Ge-Si oxidation in Ge(OH)₃-SiH₃ (cluster model for SiGe) by peroxyethanoic acid with added HF, aqueous, 3 additional explicit water molecules, 1 M preassociated etchant, stepwise oxidation
functional: ωB97M-V/C-PCM//B3LYP-D4
remark: this method missed its lab check; the vibrations don't confirm a saddle
Gibbs energy of the eighth transition state relative to the separated reactants (H transfer, 25 °C): -1.8 kJ/mol